LaMgCu2 (P6_3/mmc) by r2SCAN → volumetric mass density 5.78 g/cm³, formation energy with respect to competing phases 23 meV atom⁻¹, E_coh 3.51 eV/atom, DOS at EF 0.74 per eV per atom